hexagonal ruthenium [No. 194], C-H interstitial pair, 96-site supercell
functional: PBEsol on rescaled r²SCAN geometries
remark: not checked against measurements
binding energy Eb in the most energetically favorable arrangement identified (positive values indicate attraction): 0.012 eV

cubic copper [No. 225], Co_Cu–P_Cu defect pair, 108-site supercell, 4.38 Å apart, on lattice sites 4.37 Å apart, sharing 2 host neighbours
functional: PBEsol on rescaled r²SCAN geometries
remark: the same calculation in r2SCAN missed its lab check on indium's pairs in Cu and Ag
pair binding energy (positive when binding is favorable): 0.042 eV